r2SCAN meta-GGA predicts that KSi (I4_1/acd, No. 142) has a clamped-ion dielectric permittivity ε(∞) of 6.15, an ionic dielectric constant of 4.22, a RI of 2.48, an optical anisotropy Δn of 0.009, a reflectance in the transparent region below the gap of 0.181 and an α_e of 9.09 Å³ per formula unit. HSE06 hybrid DFT predicts that positive charge carriers (holes) in SmTlSe2 (R-3m, No. 166) has a S (600 K, doping 1e+18 cm⁻³) of 418 μV/K, a S (600 K, doping 1e+19 cm⁻³) of 227 μV/K and a S (600 K, doping 1e+20 cm⁻³) of 82 μV/K. r2SCAN meta-GGA gives CaZrB2O6 (R-3, No. 148) (at 600 K) an upper cut-off frequency enclosing 50% of the integrated spectral thermal conductivity κ(ω) of 84 1/cm and an upper cut-off frequency enclosing 90% of the integrated spectral thermal conductivity κ(ω) of 228 1/cm. r2SCAN+U gives ScNi2SbO6 (R3, No. 146) (at 600 K) an a-axis phonon thermal conductivity κ_ph of 6.2 W/m·K, a lattice contribution to the b-axis thermal conductivity of 6.2 W/m·K and a LTC along the c-axis of 6.7 W/m·K. r2SCAN+rVV10 gives 1T-MoS2 a pressure coefficient of the highest-frequency mode of 2.0 cm-1/GPa, a mode gamma of the highest-energy phonon of 0.20, a minimum mode Grüneisen parameter γ_min (ω ≥ 50 cm-1) of 0.2 and a K of 40 GPa. In the lab, MoS2 (P63/mmc) shows a bulk modulus of 53.4 GPa. r2SCAN meta-GGA gives Zn3As2O8 (P2_1/c, No. 14) a r.m.s. amplitude of vibration of oxygen parallel to the a axis at 298 K of 0.094 angstrom, an rms displacement u_rms of O along [010] at T = 298 K of 0.099 angstrom and a r.m.s. amplitude of thermal vibration of O along the c-axis at T = 298 K of 0.117 angstrom. r2SCAN meta-GGA predicts that In6TeO12 (R-3) (at 300 K) has an a-axis phonon thermal conductivity κ_ph of 4.6 W/m·K, a lattice contribution to the b-axis thermal conductivity of 4.6 W/m·K and a LTC along the c-axis of 6.2 W/m·K. r2SCAN+rVV10 predicts that Cd2SeS (P3m1) (at 300 K) has an upper cut-off frequency enclosing 50% of the integrated spectral thermal conductivity κ(ω) of 29 1/cm and an upper cut-off frequency enclosing 90% of the integrated spectral thermal conductivity κ(ω) of 65 1/cm. r2SCAN + spin-orbit coupling predicts that positive charge carriers (holes) in Zr2ON2 (P1, No. 1) has a S (900 K, doping 1e+18 cm⁻³) of 722 μV/K, a S (900 K, doping 1e+19 cm⁻³) of 524 μV/K, a S (900 K, doping 1e+20 cm⁻³) of 326 μV/K and a S (900 K, doping 1e+21 cm⁻³) of 131 μV/K. r2SCAN + spin-orbit coupling gives conduction electrons in SiP (R-3m, No. 166) (remark: The undoped crystal's own electrons and holes change the coefficient by 10 μV/K or more up to 10¹⁸ per cm³ at 600 K and up to 10¹⁹ at 900 K, and the second set's often at heavier doping and lower temperature too. Those values hang on the gap, and on giving electrons and holes the same relaxation time. r2SCAN usually makes a gap too narrow. HSE06 gives these bands a gap of 1.09 eV) a maximum power factor divided by relaxation time at 300 K of 31 ×10¹⁰ W/(m K² s), a maximum power factor divided by relaxation time at 600 K of 95 ×10¹⁰ W/(m K² s) and a maximum power factor divided by relaxation time at 900 K of 160 ×10¹⁰ W/(m K² s). r2SCAN meta-GGA gives taaffeite (Al8BeMg3O16) a r.m.s. amplitude of thermal vibration of O along the c-axis at T = 298 K of 0.061 angstrom and an rms displacement of O perpendicular to c at 298 K of 0.061 angstrom. r2SCAN meta-GGA predicts that Fe2SeS3 (Pm, No. 6) (remark: signs depend on the cell's orientation) has a d11 (SHG) of 20.3 pm/V, a d31 (SHG) of 14.4 pm/V, a d13 (SHG) of 13.3 pm/V, a d12 (SHG) of 11.8 pm/V, a d32 (SHG) of 9.65 pm/V and a d33 (SHG) of -5.24 pm/V.